{"compound": "Co4Fe3Ni", "space_group": "P-4m2", "system": "at 12 GPa", "method": "LDA", "remark": "doubtful", "total magnetic moment per atom [μB/atom]": 0.50}
{"compound": "FeLi₄As₂", "space_group": "Immm", "method": "SOGGA", "total magnetic moment per atom [μB/atom]": 0.40}
{"compound": "PbFeGe", "space_group": "Pbcm", "method": "MS-PBEl", "total magnetic moment per atom [μB/atom]": 0.75}
{"compound": "Ru₂PuSi₂", "space_group": "Fmmm", "system": "+3.6% biaxial strain in the (001) plane", "method": "optB86b-vdW", "remark": "not the ground state", "total magnetic moment per atom [μB/atom]": 0.00}